Calculated properties

## ordered Al0.5Ga0.5N (11-20) in P3m1, 6.3 Å thick film
PBE results
EA: 3.68 eV

## YScAlN3 in P3m1, (11-20) surface, 8.0 Å film
PBEsol results
EA: 2.52 eV

## magnesium cadmium zinc selenide (MgCdZn3Se5) in R3m, (11-20) surface, 4.1 Å thick film
PBE+D3 results
EA: 3.24 eV

## diamond cubic elemental silicon (1 1 0), hydrogen-terminated film, 13.6 Å thick
PBEsol results
EA: 3.81 eV

## Ga3Te2Se in Cm, nanosheet, 1-layer
r2SCAN+rVV10 results
EA: 3.48 eV

## CdZnSeTe in R3m, (11-20) surface, 6.4 Å film
r²SCAN results
EA: 3.73 eV

## Sb4SSe2Te3, neutral point defect Te_Se (6-fold site) in a sheet, 20-atom simulation cell
PBE+D3(BJ) results
remark: doubtful
EA: 4.06 eV

## 1T-hafnium(IV) selenide, nanosheet, 2 ML
PBE+D3(BJ) results
EA: 5.02 eV

## rutile (titania), (1 1 0) surface, 13.0 Å thick film
PBE+U results
EA: 4.80 eV
observed: TiO2 (rutile, P42/mnm): electron affinity = 4 eV

## t-hafnium dioxide (1 0 0), 3.6 Å thick film
PBE results
EA: 2.36 eV
observed: HfO2 (phase not stated): electron affinity = 2.5 eV

## W2MoS4Se2 in Cm, sheet, 2 layers
HSE06@PBE results
remark: doubtful
EA: 4.10 eV

## yttrium scandium aluminum nitride (Y2Sc3AlN6) in C2/m, (0 1 0) surface, 9.7 Å thick film
B3LYP results
EA: 1.44 eV

## ordered Cd0.5Hg0.5Te (11-20) in P3m1, 6.9 Å thick film
r²SCAN results
EA: 3.80 eV

## ordered W0.5Mo0.5S2 in Cm, nanosheet, 1-layer
LDA results
EA: 4.25 eV

## ordered GaP0.5As0.5 (11-20) in P3m1, 7.8 Å thick film
HSE06@PBE results
EA: 3.55 eV

## orthorhombic tridymite (silicon dioxide) in C222_1, (1 1 0) surface, 13.1 Å thick film
PBEsol results
EA: 4.85 eV
observed: SiO2 (amorphous): electron affinity = 0.9 eV (298 K)